Calculations on a surface Ga atom (bonded to 3 N, and to O of the adsorbate; level with the adsorbate-free surface's top heavy atom) beside intact adsorbed CoCp(CO)2 on clean GaN(101̄0) (at a coverage of 1.01/nm²) with r2SCAN+rVV10 yield a length of the shortest gallium–nitrogen bond of 1.86 angstrom, a distance from Ga to its farthest bonded N neighbor of 1.94 angstrom and a substrate–adsorbate bond distance d(Ga–O) of 2.15 angstrom.
Calculations on CH3O adsorbed on Ir(111) precovered with 1.9 acac per nm² (1.61 nm² cell, acac: acetylacetonate) with RPBE//rev-vdW-DF2 (remark: the same calculation in rev-vdW-DF2 missed its lab check on clean surfaces; the clean surface's cell may differ in width) yield an adsorption energy penalty vs. the clean surface (positive = weaker binding) of -0.06 eV.
With r2SCAN on HSE06 geometries, we obtain for hafnium-site aluminum next to interstitial lithium in monoclinic hafnium dioxide (space group P2₁/c, #14) (charge +1, spin 1/2, about C1 symmetry, nucleus: O with 3 Hf at 2.05 to 2.12 Å, 4.93 Å from the atom with the most spin) a Voronoi atomic spin population ρ of 0.017 electrons.
Calculations on gaseous TaBr2I3 with ωB97X-D3(BJ) yield a magnitude of the dipole moment of 0.01 D.
With all-electron r2SCAN ΔSCF on r2SCAN+rVV10 geometries, we obtain for an O atom (bonded to C) of gaseous carbon monoxide (CO) (one molecule in free space) an O 1s CLS relative to O coordinated to 2 H in an isolated H₂O molecule of 2.75 eV.
Calculations on the reaction Cu(hfac)2* → Cu(CF3C(O)CC(CF3)O)(hfac)* + H* on Al/Cu-terminated θ-CuAl2(101) (hfac: hexafluoroacetylacetonate) with optB88-vdW//rev-vdW-DF2 (remark: this method puts whole depositions too far uphill; a bond is so stretched that an adsorbate may be little more than its pieces; the surface itself rearranges) yield a reaction energy relative to isolated adsorbed species, without coadsorbate interactions of 0.53 eV.
Calculations on the reaction O-Ga(NMe2)2* + H2O → O-Ga(NMe2)(OH)* + HNMe2 (co-reactant's ligand exchange; following O-H* + Ga(NMe2)3 → O-Ga(NMe2)2* + HNMe2; the grafted Ga is bonded to one O and one OH of the surface) on SiO₂(101) (α-cristobalite, 4.9 single silanols/nm²) (simulation box cross-sectional area: 1.63 nm2) with HSE06-D3(BJ)//r2SCAN+rVV10 (remark: r2SCAN+rVV10 missed its lab check on barriers; a barrierless path may exist) yield a ΔE‡ relative to the adsorbed reactants of 0.26 eV, a transition state energy ETS referenced to the non-interacting reactants of -0.63 eV, a ΔE‡_rev (adsorbed products → TS) of 0.77 eV and a maximum rise in energy from any state to a later one on the full reaction and desorption profile of 1.24 eV.
With PBEsol ΔSCF on r2SCAN+rVV10 geometries, we obtain for a C atom (in C8H17Cu2N2; bonded to 3 H and C; C-C 1.53 Å; one of 4 alike) of the adsorbed product of the step O-H* + [Cu(iPr-amd)]2 → O-Cu2(iPr-amd)* + HiPr-amd (iPr-amd = N,N'-diisopropylacetamidinato) on hydroxyl-terminated α-Al₂O₃(0001) at a bridging OH coverage of 15.3 nm⁻² (at a coverage of 0.73/nm²) (remark: its lab check passed, but had no case like this; the product may have lower forms) a C 1s binding energy (referenced to the vacuum level of the adsorbate-free surface, calibrated to one measured line) of 289.24 eV.
Calculations on CH₂NCH* → CH₂NC* + H* on η2-CuAl(001) (Al/Cu-terminated, axis convention b < c < a) with r2SCAN+rVV10//rev-vdW-DF2 (remark: not checked against measurements) yield a reaction energy relative to isolated adsorbed species, without coadsorbate interactions of 0.78 eV.
Calculations on Ru(dmpd)2 adsorbed on Ru(10-15) precovered with 5.9 CO per nm² (1.69 nm² cell, dmpd: 2,4-dimethylpentadienyl) with RPBE//rev-vdW-DF2 (remark: the same calculation in rev-vdW-DF2 missed its lab check on clean surfaces) yield an adsorption energy (negative values indicate binding) of 1.39 eV.
With r²SCAN, we obtain for a substitutional tin impurity next to interstitial lithium in germanium-I (at the measured lattice, charge +1, C2v symmetry, local vibrational mode: the highest of 3) a proportion of the vibrational mode's kinetic energy localised on the lithium of the defect of 0.84, a kinetic energy fraction of the mode localized on the larger contributor of the 2 Ge neighbors at 2.53 Å from the defect Li of 0.05, a squared amplitude of the normalized mass-weighted eigenvector on a Ge atom 2.56 Å from the defect Li of 0.03, a kinetic energy fraction of the mode localized on the smaller contributor of the 2 Ge neighbors at 2.53 Å from the defect Li of 0.03 and an angular deviation from ⟨100⟩ of the motion of the lithium atom in the defect of 7 deg.
Calculations on silicon-site phosphorus next to silicon-site phosphorus in sinoite (disilicon dinitride oxide) (charge -1, spin 1/2, about C1 symmetry, nucleus: P with 1 O at 1.62 Å and 1 N at 1.73 Å, part of the defect and with the most spin) with DD-PBE0 on HSE06 geometries (remark: this charge is never the stable one; the isotropic part lacks core polarization) yield an A_iso(³¹P) of 237 MHz and a dipolar ³¹P hyperfine coupling T (A∥ = A_iso + 2T) of 298 MHz.
With r²SCAN, we obtain for magnesium-site gold in MgZn₃Se₄ (space group P4̄3m, #215) (alloy with an ordered atomic arrangement) (remark: this charge state isn't settled) a closest gold–selenium distance, charge state +1 of 2.52 angstrom and a displacement of Au from the lattice site in charge state +1 of 0.21 angstrom.
With r2SCAN on r2SCAN+rVV10 geometries, we obtain for Si in place of Hf paired with a vacancy of O at the 180° domain wall on (100) in polar orthorhombic (Pca21) HfO2 (with the tetragonal pattern reversed and the polar layers in register, charge 0, defect at (0, 0, 0) and (0.25, -0.25, 0.25) of the non-polar parent's cell, 3-fold O site, one defect per 51 Å² of wall) (remark: not checked against measurements; the defect partly reverses its neighbours) a defect energy offset between the two domains, magnitude of 0.027 eV.
Calculations on a Ga atom (bonded to 4 O; 4.00 Å from the defect) at interstitial H (charge +1; as a hydroxyl; nearest metals Ga at 2.3 Å, Ga at 2.3 Å, Ga at 2.5 Å, Ga at 2.5 Å and Ga at 3.1 Å) in amorphous Ga2O3 with r²SCAN (remark: such values missed their lab check; a learned potential made the glass; the sign means little, as η is near 1) yield a gallium-71 quadrupolar coupling C_Q of -13.9 MHz and an asymmetry parameter of the nuclear quadrupole interaction of 0.96.
Calculations on a Ga atom (neighbours O at 1.86, 1.88, 1.88 and 1.94 Å; nearest metal Ga at 3.04 Å; 3.99 Å from the defect) at an O vacancy with one H 3.6 Å away (charge 0; as H on metal; the missing O was bonded to 1 Ga and 3 Zn; the metals nearest to the vacant site are Zn at 1.4 Å, Ga at 1.8 Å, Ga at 3.2 Å, Zn at 3.4 Å and Ga at 3.6 Å) in amorphous In-Ga-Zn oxide (In:Ga:Zn = 1:3:2) with LAK on r2SCAN geometries (remark: a learned potential made the glass; this form is never the stable one in HSE06) yield a l = 0 component of the spin population in the atom's PAW augmentation sphere of 0.002 electrons, a p-electron spin moment of the atom within its PAW sphere of 0.002 electrons and a nd↑ − nd↓ in the atom's PAW sphere of 0.000 electrons.
Calculations on RuCp2 adsorbed on bare tetragonal W2N(001), of the β-Mo2N type (coverage 0.68 per nm², intact) with vdW-DF2 (remark: partly dissociated, with a bond stretched by over 18%; the surface is metastable, as it has a lower form) yield a shortest bond from adsorbate Ru to surface W of 2.46 angstrom.
Calculations on SiH2I2 adsorbed on Si-terminated Mo3Si(110) precovered with 7.4 Br per nm² (1.35 nm² cell) with rev-vdW-DF2 (remark: this method missed its lab check on clean surfaces; an adsorbed state may be short-lived; it may split as it lands; it binds differently on the clean surface) yield an adsorption energy penalty vs. the clean surface (positive = weaker binding) of 1.47 eV.
With LAK on r2SCAN geometries, we obtain for an O atom (bonded to 1 In and 2 Ga; 2.78 Å from the defect) at an O vacancy holding one H (charge -1; as H on metal; the missing O was bonded to 1 In, 2 Ga and 1 Zn; nearest metals In at 1.6 Å, Ga at 2.0 Å, Ga at 2.1 Å, Zn at 2.7 Å and Ga at 3.5 Å) in amorphous In-Ga-Zn-O (In:Ga:Zn = 2:3:1) (remark: such values missed their lab check; a learned potential made the glass; it may ionize in a larger cell; metals trap two of the electrons, and in HSE06 such forms are almost never as stable as charge +1) a ¹⁷O quadrupolar coupling constant C_Q of 4.14 MHz.
With RPBE//rev-vdW-DF2, we obtain for CH₃CH(CH₂)CH₃ ligand dissociation on Al/Ru-terminated RuAl(110) (Al(CH₃CH(CH₂)CH₃)Cl* → AlCl* + CH₃CH(CH₂)CH₃*) (remark: this method puts whole depositions too far uphill) a reaction energy relative to isolated adsorbed species, without coadsorbate interactions of -0.16 eV.
Calculations on a 4-atom bismuth nucleus on the surface of monolayer MoSe₂ (most stable flat-lying geometry) with r2SCAN+rVV10 (remark: the flat form isn't level) yield a shortest Bi-Bi distance in the cluster of 2.93 angstrom, a d_min to surface Se of 3.53 angstrom, a qB(cluster) of 0.19 e, a cluster net spin magnetic moment from Hirshfeld analysis of 0.2 Bohr magnetons and a cluster/support interaction energy with the isolated cluster kept at its adsorbed geometry (positive for attraction) of 0.80 eV.
Calculations on a single W adatom on the Cu_0.75Ru_0.25 top layer of Cu(100) with r2SCAN+rVV10 (remark: this method missed its lab check on metal adatoms; the adatom is metastable, as it's lower once it enters or rearranges the surface; the slab's magnetism may be an artefact; the added element's arrangement is assumed) yield an adatom adsorption energy, E_ads = E(slab+atom) − E(slab) − E(atom) of -5.502 eV.
With HSE06-D3(BJ)//r2SCAN+rVV10, we obtain for the etch reaction MgCl2(s) + SMe2(g) → MgCl2(SMe2)(g) of bulk solid MgCl₂ (space group R-3m) (remark: only r2SCAN+rVV10 has a lab check's verdict) an overall reaction energy per atom removed of 1.75 eV.
Calculations on the etch step (*Si)Si(OH)3 + H2O(g) + NH3(g) → *SiH + NH3(g) + Si(OH)4(g) (H2O breaking the last Si-Si back bond, with NH3 as the proton's relay; once the site has reacted with 2 H2O) on H-terminated Si(110) (one H per surface Si atom) (simulation box with 1.25 nm² in-plane area) with HSE06-D3(BJ)//r2SCAN+rVV10 with a ωB97M-V cluster correction (remark: r2SCAN+rVV10 missed its lab check on barriers; a higher saddle may lie on the way; may include the relief of strain in an etched pit; the saddle covers only a later part of the step; the saddle covers only part of the step) yield a ΔE‡_rev (adsorbed products → TS) of 2.29 eV.
Calculations on a Zn atom (bonded to 4 O; 3.52 Å from the defect) at an O vacancy holding one H (charge -1; as H on metal; the missing O was bonded to 2 In and 2 Zn; nearest metals In at 2.0 Å, Zn at 2.0 Å, In at 2.1 Å, Zn at 2.3 Å and Ga at 3.4 Å) in amorphous In-Ga-Zn-O (In:Ga:Zn = 2:1:2) with r²SCAN (remark: such values missed their lab check; a learned potential made the glass; it may ionize in a larger cell; metals trap two of the electrons, and in HSE06 such forms are almost never as stable as charge +1) yield a nuclear quadrupole coupling constant C_Q of ⁶⁷Zn of 22.7 MHz and an asymmetry parameter of the nuclear quadrupole interaction of 0.82.
With GGA-PBEsol, we obtain for Cu on the Mo site at the tetragonal MoSi₂(110)/N-terminated wurtzite AlN(0001̄) coincidence interface (areal solute density 1/0.71 nm⁻², commensurate 4:9 surface cells, θ = 0.1°, ε(AlN) = -2.8%, -3.1%) (remark: not checked against measurements; an idealized interface, with no sites tried inside the AlN) an impurity segregation energy at the most favourable site with respect to a substitutional lattice site in bulk MoSi₂ (negative = exothermic) of -2.20 eV.
Calculations on amorphous silicon oxycarbide with 9% C and without H, containing one interstitial Ag atom (defect charge 0, ensemble average over cells) with r²SCAN (remark: the glass is a bond-switching model) yield a Bader atomic charge of Ag at the migration starting point of 0.28 e, a total spin magnetic moment at the initial NEB endpoint of 1 Bohr magnetons, a first-neighbor distance of Ag at the starting point of the migration path of 2.79 angstrom and a deformation energy of the glass, initial site of the hop of 1.03 eV.
Calculations on the reaction N-H* + B(NMe2)3 → N-B(NMe2)2* + HNMe2 (first ligand exchange) on (0001) surface of β-Si₃N₄ covered with NH₂ (6.0 nm⁻²) and NH (6.0 nm⁻²) (simulation box cross-sectional area: 1.50 nm2) with RPBE//r2SCAN+rVV10 (remark: not checked against measurements) yield an E_ads before reaction (negative = bound) of 0.47 eV, an E(separated products) − E(separated reactants) of 0.68 eV, a reaction energy ΔEr before product desorption, referenced to the separated reactants of 0.89 eV and an energy of desorption of the volatile reaction product of -0.22 eV.
With r2SCAN+rVV10//rev-vdW-DF2, we obtain for the Si₂Cl₆* → 2 SiCl₃* reaction on silicon-terminated CoSi₂(111) carrying a 5.4 nm⁻² CH₂CHCH₂ precoverage (slab area 1.12 × 10⁻¹⁴ cm² per cell) (remark: the same calculation in rev-vdW-DF2 missed its lab check on clean surfaces' barriers; the surface itself rearranges; no saddle, and the path may rise further) a peak energy of the proposed reaction pathway with respect to the adsorbed reactant of 2.69 eV and an Ea,app along the proposed path (gas-phase reactant as reference) of 2.06 eV.
Calculations on gaseous CrBr2 (name: chromium dibromide) with binary-encounter-Bethe (BEB) theory on G0W0 levels//ωB97X-D3(BJ) (remark: not checked against measurements) yield a Maxwellian electron-impact ionization rate coefficient at Te = 2 eV of 4e-16 m³/s, a Maxwellian electron-impact ionization rate coefficient at Te = 3 eV of 3.3e-15 m³/s, a Maxwellian electron-impact ionization rate coefficient at Te = 5 eV of 2.1e-14 m³/s and a Maxwellian electron-impact ionization rate coefficient at Te = 10 eV of 9.7e-14 m³/s.
Calculations on oxygen-site nitrogen next to lanthanum-site strontium in hexagonal lanthanum(III) oxide (space group P3̄m1, #164) (charge +3, spin 1/2, on the O site with 4 La at a mean 2.39 Å, about C1 symmetry, nucleus: La with 6 O at 2.34 to 2.64 Å and 1 N at 3.29 Å, 3.29 Å from the atom with the most spin) with DD-PBE0 on HSE06 geometries yield a Voronoi atomic spin population ρ of 0.004 electrons.
Calculations on B diffusion along the coincidence interface of Rh(111) with two sheets of graphene (13:16 surface unit cell match, twist angle 13.9°, graphene strain -1.6% and -1.6%) with r2SCAN+rVV10 (remark: the same calculation in r2SCAN missed its lab check; an idealized interface) yield an E_segr vs the solute in its ground-state site in bulk Rh (<0 = bound) of -0.48 eV.